Compound  Space group  Theory  Calculated E_g^dir [eV]  Calculated band gap in the presence of spin-orbit coupling [eV]
FeGaBSe₄  I4̄, no. 82  HSE06  2.48  2.33
Ba₂BiAlO₆  Fm3̄m, no. 225  HSE06  1.19  1.23